formula	case	method	aluminum-27 nuclear quadrupole coupling eQV_zz/h [MHz]	net unpaired spin inside the atomic Voronoi polyhedron [electrons]
alpha-aluminum oxide	Cu interstitial paired with a La dopant on an Al site, charge +3, spin 1, about C1 symmetry, nucleus: Al with 6 O at 1.80 to 1.98 Å and 1 Cu at 2.27 Å, 2.27 Å from the atom with the most spin	DD-PBE0 on HSE06 geometries	-1.00	-0.007
aluminum nitride (AlN)	Mg dopant on an Al site paired with a B dopant on an Al site, charge +1, spin 1, about Cs symmetry, nucleus: Al with 4 N at 1.87 to 1.91 Å, 5.88 Å from the atom with the most spin, mean of 2 alike	PBEsol on HSE06 geometries	4.44	-0.001